Computed values

With r²SCAN+rVV10 with HSE06 band edges, we obtain for a film of MgCN₂(011̄2) (R3̄m) on Al₂O₃(011̄2) (R3̄c) a hole barrier from MgCN₂ into Al₂O₃ of 1.42 eV and an electron barrier from Al₂O₃ into MgCN₂ of -1.75 eV. Calculations on a film of Te₂O₅(101̄) (P2₁) on BaAgSb(0001) (P6₃/mmc), coincidence cell 2 with r²SCAN+rVV10 with HSE06 band edges yield a hole barrier from Te₂O₅ into BaAgSb of -3.35 eV and an electron barrier from BaAgSb into Te₂O₅ of -0.375 eV. Calculations on a film of CuI(0001)A (P6₃mc) on WSe₂(0001) (P6₃/mmc) with r²SCAN+rVV10 with HSE06 band edges yield a hole barrier from CuI into WSe₂ of 0.558 eV and an electron barrier from WSe₂ into CuI of 1.74 eV. With r²SCAN+rVV10 with HSE06 band edges, we obtain for a film of LaNbO₄(221̄) (C2/c) on SrMoO₄(112) (I4₁/a) a hole barrier from LaNbO₄ into SrMoO₄ of 0.692 eV and an electron barrier from SrMoO₄ into LaNbO₄ of 0.771 eV. With r²SCAN+rVV10 with HSE06 band edges, we obtain for a film of WS₂(0001) (P6₃/mmc) on SmSF(001) (P4/nmm) (remark: 4f levels left out) a hole barrier from WS₂ into SmSF of 1.47 eV and an electron barrier from SmSF into WS₂ of 0.937 eV. With r²SCAN+rVV10 with HSE06 band edges, we obtain for Fm-3m Li2O(111) on R-3c Al2O3(0001) a hole barrier from Li₂O into Al₂O₃ of 1.24 eV and an electron barrier from Al₂O₃ into Li₂O of -0.292 eV. With r²SCAN+rVV10 with HSE06 band edges, we obtain for a film of AgScSe₂(0001) (P3̄m1) on TiO₂(110) (P4₂/mnm), coincidence cell 2 a hole barrier from AgScSe₂ into TiO₂ of 2.82 eV and an electron barrier from TiO₂ into AgScSe₂ of 0.800 eV. With r²SCAN+rVV10 with HSE06 band edges, we obtain for a film of AlAs(110) (F4̄3m) on Ge₂ON₂(110) (Cmc2₁) a hole barrier from AlAs into Ge₂ON₂ of 2.81 eV and an electron barrier from Ge₂ON₂ into AlAs of 0.332 eV. Calculations on P-43m Cu3VSe4(110) on P63mc AlN(11-20) with r²SCAN+rVV10 with HSE06 band edges yield a hole barrier from Cu₃VSe₄ into AlN of 1.40 eV and an electron barrier from AlN into Cu₃VSe₄ of -2.55 eV. With r²SCAN+rVV10 with HSE06 band edges, we obtain for a film of AgAlSe₂(103) (I4̄2d) on MoTe₂(0001) (P6₃/mmc), coincidence cell 2 a hole barrier from AgAlSe₂ into MoTe₂ of -1.06 eV and an electron barrier from MoTe₂ into AgAlSe₂ of 0.0455 eV. With r²SCAN+rVV10 with HSE06 band edges, we obtain for a film of ZnTe(110) (F4̄3m) on AlAs(100) (F4̄3m) a hole barrier from ZnTe into AlAs of 0.117 eV and an electron barrier from AlAs into ZnTe of 0.171 eV. With r²SCAN+rVV10 with HSE06 band edges, we obtain for a film of Na₂S(111) (Fm3̄m) on Ba₂SnO₄(001) (I4/mmm) a hole barrier from Na₂S into Ba₂SnO₄ of 0.131 eV and an electron barrier from Ba₂SnO₄ into Na₂S of -0.705 eV. With r²SCAN+rVV10 with HSE06 band edges, we obtain for a film of Mg₂SiO₄(101) (Pnma) on Ge(100) (Fd3̄m) a hole barrier from Mg₂SiO₄ into Ge of -3.38 eV and an electron barrier from Ge into Mg₂SiO₄ of 2.73 eV. With r²SCAN+rVV10 with HSE06 band edges, we obtain for a film of CdZnTe₂(100) (P4̄m2) [zincblende (110)] on ZrSe₃(001) (P2₁/m) a hole barrier from CdZnTe₂ into ZrSe₃ of 0.558 eV and an electron barrier from ZrSe₃ into CdZnTe₂ of 1.14 eV. With r²SCAN+rVV10 with HSE06 band edges, we obtain for Cmcm MgTi2O5(001) on C2/c SnNb2O6(100) a hole barrier from MgTi₂O₅ into SnNb₂O₆ of -1.24 eV and an electron barrier from SnNb₂O₆ into MgTi₂O₅ of 0.731 eV. Calculations on a film of BN(110) (F4̄3m) on PdS(101) (P4₂/m) with r²SCAN+rVV10 with HSE06 band edges yield a hole barrier from BN into PdS of -1.34 eV and an electron barrier from PdS into BN of 3.57 eV. With r²SCAN+rVV10 with HSE06 band edges, we obtain for a film of Cu₂ZnSnSe₄(100) (I4̄) on RuP₂(101) (Pnnm) a hole barrier from Cu₂ZnSnSe₄ into RuP₂ of -0.108 eV and an electron barrier from RuP₂ into Cu₂ZnSnSe₄ of -0.390 eV. Calculations on a film of NaHoS₂(0001) (R3̄m) on Ag₂BaGeS₄(100) (I4̄2m) with r²SCAN+rVV10 with HSE06 band edges (remark: 4f levels left out) yield a hole barrier from NaHoS₂ into Ag₂BaGeS₄ of 0.462 eV and an electron barrier from Ag₂BaGeS₄ into NaHoS₂ of 1.95 eV. Calculations on a film of PbSe(110) (Fm3̄m) on CuGaS₂(110) (I4̄2d) with r²SCAN+rVV10 with HSE06 band edges yield a hole barrier from PbSe into CuGaS₂ of 0.248 eV and an electron barrier from CuGaS₂ into PbSe of -1.63 eV. Calculations on a film of MgTe(101̄0) (P6₃mc) on SrMg₂As₂(0001) (P3̄m1) with r²SCAN+rVV10 with HSE06 band edges yield a hole barrier from MgTe into SrMg₂As₂ of -0.920 eV and an electron barrier from SrMg₂As₂ into MgTe of 0.335 eV. Calculations on a film of Cs₂Se₃(010) (Cmc2₁) on CuAlO₂(011̄2) (R3̄m) with r²SCAN+rVV10 with HSE06 band edges yield a hole barrier from Cs₂Se₃ into CuAlO₂ of -0.115 eV and an electron barrier from CuAlO₂ into Cs₂Se₃ of -1.97 eV. With r²SCAN+rVV10 with HSE06 band edges, we obtain for a film of InSe(0001) (R3m) on WS₂(0001) (P6₃/mmc) a hole barrier from InSe into WS₂ of -0.203 eV and an electron barrier from WS₂ into InSe of -0.583 eV. Calculations on a film of ZnPdF₆(112̄0) (R3̄) on GeO₂(100) (P4₂/mnm) with r²SCAN+rVV10 with HSE06 band edges yield a hole barrier from ZnPdF₆ into GeO₂ of -1.73 eV and an electron barrier from GeO₂ into ZnPdF₆ of -1.58 eV. With r²SCAN+rVV10 with HSE06 band edges, we obtain for a film of LuNbO₄(010) (C2/c) on BaNiF₆(101̄0) (R3̄m) a hole barrier from LuNbO₄ into BaNiF₆ of 2.53 eV and an electron barrier from BaNiF₆ into LuNbO₄ of 3.75 eV.